Formula	Symmetry	System	Theory	Result
W2GaC	R3m	-	LDA	density of electronic states g(E) within roughly 0.2 eV on either side of the Fermi level 0.612 states/eV per atom; mean Fermi velocity ⟨v_F⟩ 4.399 10⁵ m/s
CoRuSi3V	R3m	-	rev-vdW-DF2	density of electronic states g(E) within roughly 0.2 eV on either side of the Fermi level 0.715 states/eV per atom
HfLu2N3	P-3m1	-	LDA+SOC	density of electronic states g(E) within roughly 0.2 eV on either side of the Fermi level 0.172 states/eV per atom
MgTi5	P-6m2	at 15 GPa	optB88-vdW	density of electronic states g(E) within roughly 0.2 eV on either side of the Fermi level 0.967 states/eV per atom